Simulation summary

Formula; Symmetry; Method; Density of states within about 0.2 eV of the Fermi level [states/eV per atom]; Mean Fermi velocity [10⁵ m/s]
L12 PdCu3; Pm-3m; PBE; 0.369; 6.313